Computed values

With HSE06, we obtain for Se on P's site in MoFe2P12 (Pbcn) (site 8d at 0.09 0.44 0.36) (remark: further charges may be stable) a charge-state transition level (1+/0) referenced to the VBM of 0.62 eV and a donor ionization energy (1+/0) of 0.01 eV.

Calculations on a lithium atom occupying a mercury lattice site (Li<sub>Hg</sub>) in CuHg<sub>2</sub>AlTe<sub>4</sub> (No. 31) with r2SCAN+rVV10 with HSE06 band edges yield an acceptor ionization energy (0/1-) of 0.03 eV and a charge-state transition level (0/1-) under the CBM of 0.98 eV.

With HSE06, we obtain for an aluminum atom occupying a beryllium lattice site (Al<sub>Be</sub>) in MgBe<sub>2</sub>Te<sub>3</sub> (No. 9) (site 4a at 0.5 0.24 0.99) (remark: further charges may be stable) a charge-state transition level (1+/1-) referenced to the VBM of 2.31 eV and a charge-state transition level (1+/1-) under the CBM of 0.45 eV.

Calculations on a hydrogen interstitial (H<sub>i</sub>) in BaZn<sub>2</sub>O<sub>3</sub> (No. 71) with HSE06 yield a charge-state transition level (1+/1-) referenced to the VBM of 2.91 eV and a charge-state transition level (1+/1-) under the CBM of 0.25 eV.

With DD-RSH-CAM, we obtain for interstitial Hf in Ca6HfO8 (Fm-3m) (remark: further charges may be stable) an acceptor ionization energy (0/1-) of 7.32 eV, a charge-state transition level (0/1-) under the CBM of 0.45 eV, a charge-state transition level (1-/3-) referenced to the VBM of 7.60 eV and a charge-state transition level (1-/3-) under the CBM of 0.17 eV.

Calculations on an iodine atom occupying a selenium lattice site (I<sub>Se</sub>) in Rb<sub>4</sub>Th<sub>2</sub>(P<sub>2</sub>Se<sub>6</sub>)<sub>3</sub> (No. 2) (site 2i at 0.27 0.03 0.98) with HSE06 (remark: further charges may be stable) yield a charge-state transition level (1+/1-) referenced to the VBM of 1.27 eV and a charge-state transition level (1+/1-) under the CBM of 1.07 eV.

With r2SCAN+rVV10 with HSE06 band edges, we obtain for a tin atom occupying a bismuth lattice site (Sn<sub>Bi</sub>) in Rb<sub>3</sub>Ac<sub>2</sub>BiS<sub>6</sub> (No. 12) a charge-state transition level (1+/0) referenced to the VBM of 1.49 eV, a donor ionization energy (1+/0) of 2.27 eV, an acceptor ionization energy (0/1-) of 1.62 eV and a charge-state transition level (0/1-) under the CBM of 2.14 eV.

Calculations on interstitial Te in Na14Mg2Te9 (P-3) with r2SCAN+rVV10 with HSE06 band edges (remark: further charges may be stable) yield a charge-state transition level (2+/0) referenced to the VBM of 0.59 eV, a charge-state transition level (2+/0) under the CBM of 2.44 eV, an acceptor ionization energy (0/1-) of 2.08 eV, a charge-state transition level (0/1-) under the CBM of 0.95 eV, a charge-state transition level (1-/2-) referenced to the VBM of 2.43 eV and a charge-state transition level (1-/2-) under the CBM of 0.60 eV.

Calculations on S vacancy in GaPSeS3 (P1) (site 1a at 0.36 0.86 0.26) with HSE06 yield a charge-state transition level (1-/2-) referenced to the VBM of 2.52 eV and a charge-state transition level (1-/2-) under the CBM of 0.62 eV.

With r2SCAN with HSE06 band edges, we obtain for Si vacancy in Cu2CdSiSe4 (Pmn21) (remark: further charges may be stable) a charge-state transition level (2+/1+) referenced to the VBM of 0.27 eV and a charge-state transition level (2+/1+) under the CBM of 1.30 eV.

With HSE06, we obtain for O vacancy in Cd2ZnO3 (Imm2) (site 2b at 0 0.5 0.72) (remark: further charges may be stable) a charge-state transition level (2+/1+) referenced to the VBM of 1.22 eV, a charge-state transition level (2+/1+) under the CBM of 0.04 eV, a charge-state transition level (1+/0) referenced to the VBM of 1.25 eV and a donor ionization energy (1+/0) of 0.01 eV.

With HSE06, we obtain for a hydrogen–tantalum defect pair (H<sub>i</sub>–Ta<sub>Hf</sub>) in hafnium zirconate (HfZrO<sub>4</sub>) (No. 7) (an ordered alloy) (remark: some electrons of Ta_Hf–H_i(-3) may be the host's own; some electrons of Ta_Hf–H_i(-5) may be the host's own; Ta_Hf–H_i(-5) may not be converged) a charge-state transition level (3-/5-) referenced to the VBM of 5.43 eV and a charge-state transition level (3-/5-) under the CBM of 0.15 eV.